DFT results

CoPt7 (Fm-3m), Cu substituting for Co, 1 in 4 by DFT (PBEsol) -> density of states within about 0.4 eV of the Fermi level 1.263 states/eV per atom, spin polarisation near the Fermi level -25.40 %, largest spin moment on one atom 2.157 μB
trigonal CaLaAl₂Si₂ (P3̄m1, no. 164) by DFT (PBEsol) -> density of states within about 0.4 eV of the Fermi level 0.441 states/eV per atom
monoclinic W₁₀GeSi₅ (C2, no. 5) by DFT (r2SCAN) -> density of states within about 0.4 eV of the Fermi level 0.541 states/eV per atom
Zr5Pb3P (P63/mcm), neutral Pb vacancy, 36-atom cell by r²SCAN+rVV10 -> density of states within about 0.4 eV of the Fermi level 0.595 states/eV per atom